Simulation summary

single Ar atom inserted into amorphous WSi2, averaged over cells, tunneling neglected / r2SCAN + harmonic transition-state theory (remark: not checked against measurements; a site's energy may be too low, if the glass itself settled; a cell of the glass isn't fully settled; the settled glass's own saddles weren't calculated, which makes the barrier unsure; a most stable site has a host atom moved to another place, and a lower one may have been missed; the chain of hops may not join up in DFT; mostly host atoms move at a saddle, so the prefactor is poor; for H in metallic glasses such barriers are mostly above the measured ones; a learned potential made the glass; may be off by several orders of magnitude) / log₁₀ D (D in m²/s) at 25 °C: -87.8 / log₁₀ D (D in m²/s) at 100 °C: -71.5 / log₁₀ D (D in m²/s) at 400 °C: -42.7
single O atom inserted into amorphous Ta4N5, averaged over cells, tunneling neglected / RPBE + harmonic transition-state theory on rescaled r2SCAN geometries and vibrations (remark: not checked against measurements; a most stable site has a host atom moved to another place, and a lower one may have been missed; a lower path may have been missed; for H in metallic glasses such barriers are mostly above the measured ones; a learned potential made the glass; may be off by several orders of magnitude) / log₁₀ D (D in m²/s) at 25 °C: -61.6 / log₁₀ D (D in m²/s) at 100 °C: -50.5 / log₁₀ D (D in m²/s) at 400 °C: -31.0